According to PBE0, wurtzite zinc(II) sulfide has a calculated E_g (direct) of 4.03 eV. Experiment gives it a band gap of 3.91 eV (2H, 2 K, gap at Gamma).